* cubic Y2O3 (Ia-3), Hf on Y's site next to a vacancy of O, charge 0, spin 1/2, on the Y site with 6 O at a mean 2.28 Å, about C1 symmetry, nucleus: Y with 5 O at 2.27 to 2.34 Å, 3.92 Å from the atom with the most spin: DD-PBE0 on HSE06 geometries (remark: hardly checked against measurements for such a metal; the orbital term is left out, and may be large; the isotropic part lacks core polarization) isotropic ⁸⁹Y hyperfine coupling a -63.8 MHz, axial ⁸⁹Y hyperfine coupling b (A∥ = a + 2b) -3.09 MHz